[HISS] interfacial Ge dangling bond (O₂Ge back-bonds) at the Ge(001)/GeO2 interface, structural model 2, 1.1 Å into the amorphous GeO2 from interface 1, total charge 0, reaction: Ge-H + H2O → Ge-OH + H2 (remark: one path at one site in one model; an end point may not be fully relaxed; more than one step, with one saddle converged; not checked against measurements): E_TS − [E(neutral passivated site) + E(H2O, gas)] = 1.55 eV
[r²SCAN] near-interface Si dangling bond with three O back-bonds at SiO2/Si(110), 4.3 Å into the amorphous SiO2 from interface 2, total charge 0, reaction: Si-H + H2O → Si-OH + H2 (remark: one path at one site in one model; may include a change elsewhere in the stack; not checked against measurements): E_TS − [E(neutral passivated site) + E(H2O, gas)] = 1.22 eV, final-state energy minus the summed energies of the separate neutral passivated site and gas-phase H2O molecule = -0.92 eV